Calculated properties

a-InGaZnO (In:Ga:Zn = 2:1:1), O atom (neighbours Zn at 1.91 Å (which has 4 O), In at 2.09 Å (5 O), In at 2.16 Å (6 O), Ga at 2.31 Å (4 O); 2.34 Å from the defect) at an O vacancy (charge 0; the missing O was bonded to 1 In, 1 Ga and 2 Zn; nearest metals In at 1.5 Å, Ga at 1.8 Å, Zn at 1.8 Å, Zn at 2.8 Å and Ga at 3.7 Å) by LAK on r²SCAN geometries (remark: such values missed their lab check; a learned potential made the glass) -> ¹⁷O quadrupole coupling constant (C_Q) 2.00 MHz, asymmetry η$_{Q}$ of the quadrupole coupling tensor 0.85
a-InGaZnO (In:Ga:Zn = 5:1:6), O atom (bonded to 2 Ga and 2 Zn at 1.83 to 2.49 Å), defect-free quenched configuration #3 by HSE06 on r²SCAN geometries (remark: such values missed their lab check; a learned potential made the glass) -> ¹⁷O quadrupole coupling constant (C_Q) 4.83 MHz